With rev-vdW-DF2, we obtain for adsorbed cyclo[CH(SiH3)CHCHCHCH] on the Si-terminated Mo5Si3(110) surface (remark: some starts fell apart, so it may be short-lived) a shortest adsorbate-to-substrate Si–Mo bond distance of 2.47 Å, a shortest adsorbate-to-substrate H–Si bond distance of 1.82 Å, a shortest adsorbate-to-substrate H–Mo bond distance of 1.82 Å, a shortest adsorbate-to-substrate C–Si bond distance of 1.96 Å, a maximum Si–H bond distance in the adsorbate of 1.90 Å and an intra-adsorbate Si–C bond length of 1.94 Å.